Computed values

Formula & Space group & Case & Theory & Result & lab value \\
\hline
monoclinic Ca$_{3}$CoCuNi$_{7}$ & No. 8 & - & r2SCAN & largest atomic moment 1.78 μB; magnetisation 0.27 T; size of the spin polarisation at Fermi level 46 %; lead of parallel spins over the best other order 16 meV per magnetic atom & - \\
orthorhombic B$_{2}$Co$_{2}$ReW & No. 31 & - & r2SCAN & shear modulus 197.9 GPa; Young's modulus 503 GPa & - \\
cubic BiGdPd$_{2}$ & No. 225 & - & r2SCAN & computed band gap 0.00 eV & - \\
orthorhombic Al$_{2}$PtY & No. 63 & - & r2SCAN & density 7.37 g/cm³; energy above competing phases -29 meV/atom; cohesive energy 5.33 eV/atom; states at Fermi level 0.32 per eV per atom & - \\
orthorhombic EuI$_{3}$Tl & No. 63 & - & PBE & volume 44.1 Å³/atom & - \\
calcium metagermanate perovskite & No. 62 & - & HSE06 & computed band gap 3.92 eV & - \\
orthorhombic B$_{2}$IrMo$_{2}$ & No. 58 & - & r2SCAN & formation energy -0.43 eV/atom & - \\
orthorhombic SiSn$_{2}$Y$_{3}$ & No. 63 & - & r2SCAN & volume 25.6 Å³/atom & - \\
tetragonal Co$_{2}$KLuO$_{5}$ & No. 123 & - & r2SCAN+U & density 6.40 g/cm³; energy above competing phases 61 meV/atom & - \\
orthorhombic BrCl$_{3}$VZn & No. 26 & - & r2SCAN+U & largest atomic moment 2.48 μB; magnetisation 0.00 T; lead of parallel spins over the best other order -123.2 meV per magnetic atom & - \\
cubic N$_{3}$Nd$_{2}$ & No. 220 & - & r2SCAN+rVV10 & volume 14.0 Å³/atom & - \\
monoclinic Mn$_{4}$NaO$_{8}$ & No. 12 & - & r2SCAN+U+rVV10 & density 3.86 g/cm³ & - \\
cubic BiGd$_{3}$ & No. 221 & - & r2SCAN & computed band gap 0.00 eV & - \\
rhombohedral AgBiS$_{2}$ (silver bismuth sulphide) & No. 166 & - & r2SCAN+rVV10 & density 7.24 g/cm³; energy above competing phases -3 meV/atom; cohesive energy 3.30 eV/atom & AgBiS2 (matildite, P-3m1): density = 6.9 g/cm³ (measured density) \\
LuCuGe & P63mc & no spin & r2SCAN & shear modulus 69 GPa; Young's modulus 169 GPa & - \\
orthorhombic Cu$_{3}$O$_{4}$Rb & No. 65 & - & r2SCAN+rVV10 & largest atomic moment 0.30 μB; magnetisation 0.00 T; size of the spin polarisation at Fermi level 0.0 % & - \\
monoclinic Ca$_{2}$I$_{5}$Tl & No. 9 & - & PBE & formation energy -1.36 eV/atom & - \\
cubic Er$_{4}$InMg$_{3}$ & No. 229 & spin polarization neglected & PBE & shear modulus 24 GPa; Young's modulus 62 GPa & - \\
orthorhombic AlIr$_{2}$Y$_{6}$ & No. 71 & spin polarization neglected & r2SCAN & density 6.76 g/cm³; cohesive energy 5.35 eV/atom; states at Fermi level 0.699 per eV per atom & - \\
cubic BaCrH$_{6}$Na & No. 216 & - & r2SCAN & density 3.05 g/cm³; cohesive energy 2.68 eV/atom & - \\
CrVO3 & R3c & - & PBE & density 5.12 g/cm³; energy above competing phases 11 meV/atom; cohesive energy 5.89 eV/atom; states at Fermi level 0.43 per eV per atom & - \\
rhombohedral Co$_{6}$Ga$_{2}$Ge$_{6}$Mn$_{3}$ & No. 166 & - & r2SCAN & largest atomic moment 2.91 μB; magnetisation 0.00 T; size of the spin polarisation at Fermi level 0.0 %; lead of parallel spins over the best other order -85 meV per magnetic atom & - \\
orthorhombic KO$_{4}$SrTa & No. 63 & - & r2SCAN & volume 14.6 Å³/atom & - \\
monoclinic FeO$_{8}$Ru$_{2}$Sc & No. 13 & - & r2SCAN+U & formation energy -1.86 eV/atom & - \\
orthorhombic AuCdCsO$_{2}$ & No. 67 & - & HSE06 & computed band gap 2.47 eV & - \\
LaCu2As2 & I4/mmm & - & r2SCAN & net magnetic moment 0.00 μB/atom & - \\
orthorhombic AgRb$_{2}$Te$_{4}$V & No. 70 & - & PBE & density 4.54 g/cm³; energy above competing phases -26 meV/atom; cohesive energy 2.98 eV/atom & - \\
orthorhombic LiN$_{4}$Ta$_{3}$ & No. 51 & - & r2SCAN & density 12.52 g/cm³; energy above competing phases 14 meV/atom; cohesive energy 6.94 eV/atom; states at Fermi level 0.061 per eV per atom & - \\
hexagonal FeS$_{6}$V$_{3}$ & No. 182 & - & r2SCAN & density 4.09 g/cm³; energy above competing phases 59 meV/atom; cohesive energy 4.65 eV/atom; states at Fermi level 0.41 per eV per atom & - \\
triclinic As$_{2}$F$_{12}$N$_{2}$S$_{3}$ & No. 1 & - & r2SCAN+D4 & formation energy -1.60 eV/atom & - \\
NaCuS2 & P4/nmm & - & r2SCAN & formation energy -0.54 eV/atom & - \\
LiAgCuO2 & C2/m & - & r2SCAN & net magnetic moment 0.00 μB/atom & - \\